Calculations on gaseous Zr(SMe)4⁻ (doublet, anion of: tetrakis(methanethiolato)zirconium) with ωB97X-D3(BJ) yield a net Hirshfeld charge on the Zr atom of 0.29 e, a least positive Hirshfeld charge on one methanethiolato ligand of -0.36 e, a most positive Hirshfeld charge on one methanethiolato ligand of -0.28 e, a Hirshfeld spin population on the Zr atom of 0.72, a lowest Hirshfeld spin population on one methanethiolato ligand of 0.04 and a highest Hirshfeld spin population on one methanethiolato ligand of 0.10.

With ωB97X-D3(BJ), we obtain for gaseous ZrCl4(thf)⁻ (doublet, anion of: tetrachloro(tetrahydrofuran)zirconium) a net Hirshfeld charge on the Zr atom of 0.33 e, a lowest Hirshfeld (stockholder) charge at any one chlorine centre of -0.38 e, a max. Hirshfeld charge on one Cl atom of -0.33 e, a Hirshfeld charge on the tetrahydrofuran ligand of 0.07 e, a Hirshfeld spin population on the Zr atom of 0.79 and a least positive Hirshfeld spin population of any chlorine atom of 0.02.

Calculations on gaseous Zr(MeCp)(OMe)⁺ (doublet, cation of: methoxo(methylcyclopentadienyl)zirconium) with ωB97X-D3(BJ) yield a net Hirshfeld charge on the Zr atom of 0.92 e, a methylcyclopentadienyl ligand charge (Hirshfeld) of 0.20 e, a sum of Hirshfeld atomic charges over the OCH3 ligand of -0.12 e, a Hirshfeld spin population on the Zr atom of 0.88, a Hirshfeld spin population (N<sub>α</sub> − N<sub>β</sub>) of the CpMe moiety of 0.12 and a Hirshfeld spin population on the methoxy ligand of 0.00.

With ωB97X-D3(BJ), we obtain for gaseous ZrF2(NMe2)⁺ (singlet, cation of: (dimethylamido)difluorozirconium) a net Hirshfeld charge on the Zr atom of 1.28 e, a charge on each fluorine atom by Hirshfeld partitioning of -0.22 e and a Hirshfeld group charge q(NMe₂) of 0.17 e.

Calculations on gaseous ZrH3⁻ (triplet, anion of: zirconium trihydride) with ωB97X-D3(BJ) (remark: a ground state's spin is unsure) yield a net Hirshfeld charge on the Zr atom of -0.15 e, a charge on each hydrogen atom by Hirshfeld partitioning of -0.28 e, a Hirshfeld spin population on the Zr atom of 1.92, a least positive Hirshfeld spin population of any hydrogen atom of 0.01 and a maximum Hirshfeld atomic spin population for H of 0.03.

With ωB97X-D3(BJ), we obtain for gaseous ZrCl4(OH2) (name: aquatetrachlorozirconium) a net Hirshfeld charge on the Zr atom of 0.57 e, a lowest Hirshfeld (stockholder) charge at any one chlorine centre of -0.21 e, a max. Hirshfeld charge on one Cl atom of -0.18 e and a Hirshfeld charge on the aqua ligand of 0.21 e.

Calculations on gaseous ZrOBr⁻ (singlet, anion of: bromooxozirconium) with ωB97X-D3(BJ) yield a net Hirshfeld charge on the Zr atom of -0.09 e, a net Hirshfeld charge on the O atom of -0.54 e and a net Hirshfeld charge on the Br atom of -0.37 e.

Calculations on gaseous ZrCl(NH2)3⁺ (doublet, cation of: triamidochlorozirconium) with ωB97X-D3(BJ) yield a net Hirshfeld charge on the Zr atom of 0.86 e, a net Hirshfeld charge on the Cl atom of -0.14 e, a q<sub>min</sub> (Hirshfeld, one amido ligand) of -0.04 e, a max q<sub>Hirshfeld</sub>(NH2 ligand) of 0.34 e, a Hirshfeld spin population on the Zr atom of -0.01 and a Hirshfeld spin population on the Cl atom of 0.00.

With ωB97X-D3(BJ), we obtain for gaseous Zr(vinyl)4⁺ (doublet, rearranged, cation of: tetravinylzirconium) a net Hirshfeld charge on the Zr atom of 0.62 e and a Hirshfeld spin population on the Zr atom of 0.33.

With ωB97X-D3(BJ), we obtain for gaseous Zr(O)H2⁺ (doublet, rearranged, cation of: dihydridooxozirconium) a net Hirshfeld charge on the Zr atom of 1.16 e, a net Hirshfeld charge on the O atom of -0.30 e, a lowest Hirshfeld (stockholder) charge at any one hydrogen centre of -0.12 e, a max. Hirshfeld charge on one H atom of 0.25 e, a Hirshfeld spin population on the Zr atom of 0.99 and a Hirshfeld spin population on the O atom of 0.01.

Calculations on gaseous ZrOBr (name: bromooxozirconium) with ωB97X-D3(BJ) yield a net Hirshfeld charge on the Zr atom of 0.68 e, a net Hirshfeld charge on the O atom of -0.45 e, a net Hirshfeld charge on the Br atom of -0.22 e, a Hirshfeld spin population on the Zr atom of 0.98, a Hirshfeld spin population on the O atom of 0.00 and a Hirshfeld spin population on the Br atom of 0.02.

With ωB97X-D3(BJ), we obtain for gaseous ZrMe(OMe) (name: methoxo(methyl)zirconium) (remark: a ground state's spin is unsure) a net Hirshfeld charge on the Zr atom of 0.47 e, a Hirshfeld charge on the CH₃ ligand of -0.26 e, a sum of Hirshfeld atomic charges over the OCH3 ligand of -0.21 e, a Hirshfeld spin population on the Zr atom of 1.92, an integrated Hirshfeld spin density on the methyl group of 0.05 and a Hirshfeld spin population on the methoxy ligand of 0.03.

Calculations on gaseous Zr(CH2SiMe3)Cl3⁻ (doublet, anion of: trichloro(trimethylsilylmethyl)zirconium) with ωB97X-D3(BJ) yield a net Hirshfeld charge on the Zr atom of 0.40 e, a Hirshfeld charge on the trimethylsilylmethyl ligand of -0.40 e, a charge on each chlorine atom by Hirshfeld partitioning of -0.33 e, a Hirshfeld spin population on the Zr atom of 0.81, a Hirshfeld spin population on the trimethylsilylmethyl ligand of 0.07 and a Hirshfeld spin on each Cl of 0.04.

Calculations on gaseous ZrCl(NH2)⁻ (doublet, anion of: amidochlorozirconium) with ωB97X-D3(BJ) yield a net Hirshfeld charge on the Zr atom of -0.28 e, a net Hirshfeld charge on the Cl atom of -0.40 e, a net Hirshfeld charge on the amido (NH2) group of -0.32 e, a Hirshfeld spin population on the Zr atom of 0.99, a Hirshfeld spin population on the Cl atom of 0.01 and a Hirshfeld spin density on the amido ligand of 0.00.

With ωB97X-D3(BJ), we obtain for gaseous ZrMe⁺ (triplet, cation of: methylzirconium) a net Hirshfeld charge on the Zr atom of 1.02 e, a Hirshfeld charge on the CH₃ ligand of -0.02 e, a Hirshfeld spin population on the Zr atom of 1.96 and an integrated Hirshfeld spin density on the methyl group of 0.04.

Calculations on gaseous ZrH⁻ (triplet, anion of: zirconium monohydride) with ωB97X-D3(BJ) yield a net Hirshfeld charge on the Zr atom of -0.71 e, a net Hirshfeld charge on the H atom of -0.29 e, a Hirshfeld spin population on the Zr atom of 1.98 and a Hirshfeld spin population on the H atom of 0.02.

With ωB97X-D3(BJ), we obtain for gaseous ZrCp(OH)3⁺ (doublet, cation of: (cyclopentadienyl)trihydroxozirconium) a net Hirshfeld charge on the Zr atom of 0.84 e, a Hirshfeld (stockholder) charge of coordinated cyclopentadienyl of 0.60 e, a minimum Hirshfeld charge of any OH ligand of -0.15 e, a highest charge on one hydroxyl ligand from Hirshfeld population analysis of -0.14 e, a Hirshfeld spin population on the Zr atom of 0.04 and a total Hirshfeld spin population of the C5H5 fragment of 0.88.

With ωB97X-D3(BJ), we obtain for gaseous ZrCpMe⁺ (doublet, cation of: (cyclopentadienyl)(methyl)zirconium) a net Hirshfeld charge on the Zr atom of 0.85 e, a Hirshfeld (stockholder) charge of coordinated cyclopentadienyl of 0.22 e, a Hirshfeld charge on the CH₃ ligand of -0.08 e, a Hirshfeld spin population on the Zr atom of 0.88, a total Hirshfeld spin population of the C5H5 fragment of 0.10 and an integrated Hirshfeld spin density on the methyl group of 0.01.